Calculations on the etch step (*O)SiF3 + HF(g) + NH3(g) → *OH + NH3(g) + SiF4(g) (HF breaking the last Si-O back bond, with NH3 as the proton's relay; once the site has reacted with 2 HF) on α-quartz SiO₂(101̄0) with 7.6 vicinal silanols per 100 Å² (cell area 1.31 nm²) with transition-state theory on HSE06-D3(BJ)//r2SCAN+rVV10 (remark: r2SCAN+rVV10 missed its lab check on barriers; a higher saddle may lie on the way; a proton is already shared or passed in the adsorbed state; the products lie above the transition state) yield a base-10 logarithm of the first-order rate constant in s⁻¹ for reaction of the adsorbed reactant at 25 °C of -12.5, a base-10 logarithm of the first-order rate constant in s⁻¹ for reaction of the adsorbed reactant at 250 °C of -1.7 and a base-10 logarithm of the first-order rate constant in s⁻¹ for reaction of the adsorbed reactant at 600 °C of 4.1.